Simulation summary

1. HfTiS2Se2 (Pm), sheet, 1 layer: rev-vdW-DF2 ionization potential (IP) 5.8 eV
2. cubic silver oxide (111) (Pn-3m, No. 224), 8.3 Å thick: DFT (PBE) ionization potential (IP) 5.1 eV
3. ordered GaSe0.5S0.5 (P3m1, No. 156), two-dimensional structure, 4 layers thick: RPBE+D3 ionization potential (IP) 5.3 eV
4. 3R-indium monoselenide, two-dimensional structure, 3 layers thick: PBEsol+D3(BJ) ionization potential (IP) 5.3 eV
5. B2NP (11-20) (R3m, No. 160), 8.7 Å thick: DFT (PBE) ionization potential (IP) 4.8 eV
6. zinc-blende AlP (F-43m), (110) surface, 7.8 Å film: HSE06 hybrid DFT ionization potential (IP) 6.3 eV
7. GaAl2P2As (P3m1), (11-20) surface, 3.9 Å film: DFT (PBEsol) ionization potential (IP) 5.8 eV
8. GaAlNP (R3m), (11-20) surface, 7.0 Å film: PBE+D4 ionization potential (IP) 4.8 eV
9. reidite (ZrSiO4) (I41/a), (001) surface, 7.8 Å film: HSE06@PBE ionization potential (IP) 8.7 eV
10. MgZnO2 (P3m1), (11-20) surface, 4.9 Å film: DFT (PBEsol) ionization potential (IP) 5.7 eV
11. SbVC2 (R3m, No. 160), two-dimensional structure, layer count 1: PBE+D3(BJ) (remark: doubtful) ionization potential (IP) 5.9 eV
12. wurtzite indium nitride (10-10) (P63mc, No. 186), 12.4 Å thick: r2SCAN meta-GGA ionization potential (IP) 5.3 eV
13. ordered SnS0.5Se0.5 (Amm2, No. 38), two-dimensional structure, layer count 1: DFT (PBEsol) (remark: doubtful) ionization potential (IP) 4.4 eV
14. CsLuS2 (11-20) (R-3m, No. 166), 7.9 Å thick: DFT (PBEsol) ionization potential (IP) 4.3 eV
15. GeSi2 (11-20) (P3m1, No. 156), hydrogen-terminated film, 5.9 Å thick: HSEsol ionization potential (IP) 5.3 eV
16. BiSb3Se3Te3 (Cm, No. 8), two-dimensional structure, layer count 1: PBE+D3(BJ) (remark: doubtful) ionization potential (IP) 5.5 eV